CaAl2Si2 (P-3m1) | hybrid DFT (HSE06) | theoretical band gap 0.0 eV [lab value: band gap 0 eV (CaAl2Si2 type, a metal, no gap)]
Mg5Se4S (Immm) | HSEsol | theoretical band gap 2.7 eV
ordered ZnSe0.2S0.8 (R3m) | G0W0 with spin-orbit coupling | theoretical band gap 3.0 eV
Hf36Si17C18Sb (P-6m2) | DFT (r2SCAN) | theoretical band gap 0.0 eV
Y4Ga12Al (Im-3m) | DFT (r2SCAN) | theoretical band gap 0.0 eV
Ba12V4O19 (C2) | hybrid DFT (HSE06) | theoretical band gap 0.0 eV
GdTeI (Pmmn) | r²SCAN+rVV10 | theoretical band gap 1.7 eV
Fe-langasite Ba3Fe3TaSi2O14 | hybrid DFT (HSE06) | theoretical band gap 4.2 eV